Computed values

According to hybrid DFT (HSE06), MAX-phase Zr2GaC has a mean density of states in a window of roughly ±0.2 eV centred on EF of 0.232 states/eV per atom.
At the DFT-PBEsol level, rhombohedral Pt5Pd3 [#166] shows a mean density of states in a window of roughly ±0.2 eV centred on EF of 1.827 states/eV per atom, a Voigt–Reuss–Hill shear modulus of 69.84 GPa, a Hill Young's modulus EH of 192.2 GPa, an elastic stiffness constant C11 of 372.6 GPa, an elastic stiffness constant C12 of 211.5 GPa and an elastic stiffness constant C13 of 197.5 GPa.